| Compound | Symmetry | Method | ρλ figure of merit for basal-plane transport [10⁻¹⁶ Ω m²] | ρ × λ parallel to the c axis [10⁻¹⁶ Ω m²] | Poisson's ratio (Voigt–Reuss–Hill average) |
|---|---|---|---|---|---|
| Li2 Pt3 | P-3m1 | PBEsol | 5.933 | 318.4 | 0.313 |